| compound | symmetry | system | functional | remark | result |
|---|---|---|---|---|---|
| Ti2W5 | Fmmm | +1.5% uniaxial strain along [001], other dimensions held | GGA-PBE | - | average DOS within approximately ±0.2 eV of the Fermi level 0.898 states/eV per atom |
| vanadium disulfide | - | atomically thin sheet, in-plane ε_xx = ε_yy = +1.2% | PW91 | doubtful | average DOS within approximately ±0.2 eV of the Fermi level 0.728 states/eV per atom; maximum local spin moment 0.280 μB |